| formula | symmetry | case | functional | remark | result |
|---|---|---|---|---|---|
| surface reaction CH3* → CH2* + H* on the Si-terminated IrSi(011) surface (axes b < a < c) | - | - | r2SCAN+rVV10//rev-vdW-DF2 | the same calculation in rev-vdW-DF2 missed its lab check | barrier height from the adsorbed reactant to the transition state 1.09 eV |
| amorphous multicomponent oxide with In, Ga and Zn cations in a mole ratio of 1:3:6 | - | In atom (bonded to 5 O; 3.45 Å from the defect) at an O vacancy holding one H (charge +1; as H on metal; the missing O was bonded to 1 In, 1 Ga and 1 Zn; nearest metals Ga at 2.0 Å, Zn at 2.3 Å, In at 2.7 Å, Zn at 3.3 Å and Zn at 3.5 Å) | HSE06 on r2SCAN geometries | such values missed their lab check, which had only other elements; a learned potential made the glass; includes a lasting rearrangement of the glass | ¹¹⁵In quadrupolar coupling constant C_Q 244 MHz |
| brookite TiO2(100) (Pbca, free-standing slab, 2 cation layers) | - | indexed on a 9.2 × 5.4 × 5.1 Å cell, bare | one-shot HSE06 on r2SCAN+rVV10 orbitals and geometries | not checked against measurements; the film left that phase as it relaxed, and what it became depends on the search; these methods wrongly put other TiO2 phases below rutile | energy relative to bulk rutile (P42/mnm) 517.0 meV per cation |
| gaseous TiFCl⁺ | - | cation of: chlorofluorotitanium | ωB97M-V//ωB97X-D3(BJ) | - | spin multiplicity of the lowest electronic state 2 |
| Cl on O's site in amorphous In-Ga oxide (In:Ga = 2:1) | - | at an O site originally bonded to In at 2.16 Å, In at 2.17 Å, In at 2.25 Å, In at 2.30 Å | HSE06 (relaxed in HSE06) | a learned potential made the glass; not checked against measurements; one site in one model; may include the glass's own relaxation | transition level ε(+/-) measured down from the CBM -1.18 eV |
| bare molybdenum(110) | - | reaction Mo(NtBu)2(NMe2)2 → Mo(NtBu)2(NMe2)* + NMe2* (Mo(NtBu)2(NMe2)2 = bis(tert-butylimido)bis(dimethylamido)molybdenum) at a full inhibitor layer of butylphosphonic acid (bound by BuPO3H2 → PC4H10O3* + ½ H2; 5.9 per nm²), 1.54 nm² cell | rev-vdW-DF2//r2SCAN+rVV10 | not checked against measurements; a structure isn't fully relaxed; a surface atom is drawn up, over an unknown barrier; an inhibitor lifts off the surface, over an unknown barrier; from a constrained structure, not a true saddle; includes a rearrangement of the surface; its electronic state is in doubt; the inhibitors move aside, over an unknown barrier | E_TS relative to the separated reactants 4.17 eV; activation barrier from the adsorbed state 4.69 eV; change in transition-state energy due to the inhibitor (inhibited − uninhibited, most favorable site on each) 8.19 eV |
| low-density non-crystalline InGaZnO4 (mass density 5.53 g/cm³) | - | O atom (bonded to 2 In and 1 Ga at 1.86 to 2.14 Å), defect-free, quenched sample 6 | DFT-r2SCAN | such values missed their lab check; a learned potential made the glass | ¹⁷O quadrupolar coupling constant C_Q 4.78 MHz; asymmetry η_Q of the quadrupole coupling tensor 0.49 |
| gaseous Ta(OMe)2 | - | name: dimethoxotantalum | r2SCAN-D4//ωB97X-D3(BJ) | not checked against measurements; a ground state's spin is unsure | vertical ionisation energy (VIE) 6.66 eV; ionization energy (adiabatic) 6.44 eV; electron affinity at the fixed neutral geometry 0.13 eV; EA_ad 0.21 eV; negative-ion vertical detachment energy 0.26 eV |
| YRh3Si2 | #191 | r2SCAN structure | r2SCAN + SOC + Boltzmann transport with a constant mean free path | the same calculation in r2SCAN missed its lab check; so anisotropic that a polycrystal's value can lie far from the mean | n_H(295 K) from the magnitude of the mean Hall coefficient 1.71 ×10²² cm⁻³; Hall mobility per nm of mean free path at 295 K 2.17 cm²/(V s) |
| Si(100)-(2×1)-H phase with all dimers doubly occupied as H–Si–Si–H | - | band of the Si-H stretch of SiH bonded to three Si (2 modes per cell) at the reacting site before the step Si-H* + HfCp(NMe2)3 → Si-Hf(C5H5)(NMe2)2* + HNMe2, 1.2 nm² cell | r2SCAN+rVV10 | - | average length of the stretching bonds 1.493 angstrom; Cartesian interatomic force constant along the bond 16.1 eV/Å² |
| free-standing Hf0.5Zr0.5O2 slab (parent phase: tetragonal P42/nmc, orientation: (001), cation layers: 5) | - | indexed on a 3.6 × 3.6 × 5.2 Å cell, Hf and Zr in alternate planes, bare | r2SCAN on r2SCAN+rVV10 geometries | not checked against measurements | surface energy γ (mean of both faces) 1.42 J m⁻²; energy above the bulk monoclinic (P21/c) polymorph 567.9 meV per cation; total energy of the corresponding bulk phase relative to the bulk m-phase (P21/c) 113.7 meV per cation; unsigned vacuum potential jump ΔV_vac between opposite faces 0.01 eV |
| amorphous SiO2 slab with a surface OH density of 4.1 nm⁻² after a single ligand exchange between Mo(NMe2)4 and O-H* giving O-Mo(NMe2)3* and Me2NH | - | reaction Mo(NMe2)3* + H2 → MoH(NMe2)2* + HNMe2, 1.45 nm² cell, gas at 10 Pa | transition-state theory on ωB97M-V//r2SCAN+rVV10 | not checked against measurements; a structure isn't fully relaxed; one patch of a glass that a learned potential made; the adsorbed molecule has a nearly broken bond; the slab has a lower form | Arrhenius parameter E_a for the rate constant from the adsorbed state at 250 °C 0.77 eV; decadic logarithm of the rate coefficient in s⁻¹ for reaction out of the adsorbed state at 250 °C 6.4 |